Calculated properties

Task: estimate the HSE06, as a correction to r2SCAN+rVV10 result for the AgCsTe(001) surface (space group P4/nmm).
Answer: ionisation energy by HSE06 2.03 eV and electron affinity by HSE06 at the most stable face 0.27 eV

Task: estimate the HSE06, with the vacuum from r2SCAN+rVV10 result for the (011) face of AlAsO<sub>4</sub> (aluminum arsenate) (space group P2<sub>1</sub>/c).
Answer: ionisation energy by HSE06 9.11 eV and electron affinity by HSE06 at the most stable face 5.15 eV

Q: What does HSE06, as a correction to r2SCAN+rVV10 give for the (100) surface of MgAl2Te4 (space group I-4) (atoms: as cut, against: water)?
A: The ionisation energy by HSE06 is 6.69 eV and the electron affinity by HSE06 is 3.75 eV.

Task: estimate the HSE06, as a correction to r2SCAN result for the HfO<sub>4</sub>Th(010) surface (space group C2/c) (against: InP) (remark: about 0.9 eV less on a face of like energy).
Answer: ionisation energy by HSE06 8.35 eV and electron affinity by HSE06 1.90 eV